DFT results

Bi$_2$Sb$_2$Te$_3$Se$_3$ in #160, temperature: 600, bands: hse06, doping: 19; Boltzmann transport in two models of scattering (r2SCAN's bands fitted to HSE06's, with spin-orbit coupling); two-signed Seebeck coefficient S (T = 600 K): 0.0 μV/K
ScInSe$_2$ in #166, temperature: 600, bands: hse06, doping: 19; Boltzmann transport in two models of scattering (r2SCAN's bands fitted to HSE06's, with spin-orbit coupling); two-signed Seebeck coefficient S (T = 600 K): -34 μV/K
cadmium diphosphide in #194; Boltzmann transport in two models of scattering (r2SCAN's bands fitted to HSE06's, with spin-orbit coupling); two-signed Seebeck coefficient S (T = 600 K): -20 μV/K
RhSnS in #14, temperature: 600, bands: hse06, doping: 19; Boltzmann transport in two models of scattering (r2SCAN's bands fitted to HSE06's, with spin-orbit coupling); two-signed Seebeck coefficient S (T = 600 K): -238 μV/K